First-principles data

triple perovskite barium nickel niobate was studied in DFT-PBEsol, where its mean atomic volume equals 13.2 Å3/atom. Sc2Pt8P [P4/mmm, No. 123] was studied in DFT-PBEsol, where its ΔEf equals -0.95 eV/atom. Within DFT-r2SCAN, Ti2SiGe [Pmmm, No. 47] ([001], [100] shear strain component = +3%) is found to have an electronic density of states near the Fermi level (within about 0.2 eV) of 0.529 states/eV per atom, a ⟨vF⟩ of 3.834 10⁵ m/s, a ΔE vs. the undeformed cell of 2.582 meV/atom and a shearing stress of 1.752 GPa. Within rVV10, Mg8Te3Se5 [Cm, No. 8] is found to have a me* of 0.19 m₀.